DFT results

HfNbAl₆ (P4/mmm) by r2SCAN meta-GGA → quadrupole coupling size (Nb) 68.8 MHz, highest NQR line (Nb) 11.5 MHz
Sr₃AlO₄F (I4/mcm) by r2SCAN meta-GGA → quadrupole coupling size (O) 1.27 MHz, highest NQR line (O) 0.377 MHz, field gradient Vzz (F) 0.92 ×10²¹ V/m², field gradient's asymmetry (F) 0.00